{"formula": "CdZn3S4", "sg": "P3m1", "case": "-1.2% uniaxial strain along [1-100]", "xc": "PET-OMat-S (machine-learned potential)", "cell volume per atom [Å³ per atom]": 21.5}
{"formula": "KBiHf2O6 (potassium bismuth hafnium oxide)", "sg": "#225", "xc": "r²SCAN", "cell volume per atom [Å³ per atom]": 13.7}
{"formula": "SnSi3O8", "sg": "Pmmm", "case": "-1% biaxial strain in the (001) plane", "xc": "GGA-PBEsol", "longest Si bond length in the first coordination shell [Å]": 1.906, "εzz (z normal to the (001) plane) [%]": 0.260}
{"formula": "Sc2ZrO5 (scandium zirconium oxide)", "sg": "#36", "xc": "rigid-ion Morse (force field)", "remark": "without LO-TO splitting", "top zone-centre optical mode [cm^-1]": 894}